Computed values

r2SCAN predicts that Co4Mn2VTa (P4/mmm) has a magnetic moment of 1.50 μB per atom.
AM05 predicts that a Br_Se center (site 2 of 3) in CuLa3SiSe7 (P63) (substituted fraction x = 1/14) (remark: doubtful: it includes the strain energy of another functional's geometry) has a substitutional energy of 0.97 eV.
HSE06+D3(BJ) gives a neutral O_i center in 2H-VSe2 (P63/mmc) (24 atoms/cell) a calculated widest band gap in the vicinity of the Fermi level of 0.205 eV, a calculated ε(lowest unoccupied) − ε(highest occupied) of 0.205 eV, a M_tot per cell of 6 μB and a maximum atom-resolved spin moment of 1.334 μB.
HISS+SOC predicts that a neutral V_S center (site 1 of 3) in Pb6S5Se (Pmmm) (24 atoms/cell) has a calculated ε(lowest unoccupied) − ε(highest occupied) of 0.000 eV.
PBEsol gives InSbTe4 (C2/m) an enthalpy of formation of -0.11 eV/atom.
LDA gives NiZrSi (Imm2) a density of states within about 0.2 eV of the Fermi energy of 0.660 states/eV per atom.
TM gives an Os_Fe center in CsCl-type AlFe (substituted fraction x = 1/16) a density of states within about 0.4 eV of the Fermi energy of 1.083 states/eV per atom, a spin polarization near E_F of -66.54 %, a M_tot per cell of 11.04 μB and a maximum atom-resolved spin moment of 0.919 μB.
PBEsol predicts that Ni2Ru4LuY5 (I4/mmm) has a bulk modulus B of 115 GPa.